DFT results

crystal	case	theory	remark	log10 of the site-normalized net reaction rate in s⁻¹ at 150 °C, with competing channels neglected	log10 of the site-normalized net reaction rate in s⁻¹ at 250 °C, with competing channels neglected	log10 of the site-normalized net reaction rate in s⁻¹ at 350 °C, with competing channels neglected	log10 of the site-normalized net reaction rate in s⁻¹ at 450 °C, with competing channels neglected
amorphous HfO2 with a surface F density of 6.7 nm⁻²	reaction Hf(NMe2)4 → Hf(NMe2)3* + NMe2* (Hf(NMe2)4 = tetrakis(dimethylamido)hafnium), cell footprint 1.19 nm², gas pressure set to 10 Pa	transition-state theory on optB88-vdW//r2SCAN+rVV10	r2SCAN+rVV10 missed its lab check on sticking probabilities; a lower path may exist; one patch of a glass that a learned potential made; the product can fall back, so it assumes a further step that takes 1 s; the saddle may be that of another motion; the slab has a lower form	1.1	2.9	2.8	1.4